Simulation summary

Formula  Symmetry  System  Theory  Hole mass (harmonic mean over directions) [m_e]
tin disulfide  Fd-3m  -  DFT (PBEsol)  0.803
Li2SrSnS4  I-42m  3 GPa  r2SCAN meta-GGA  0.792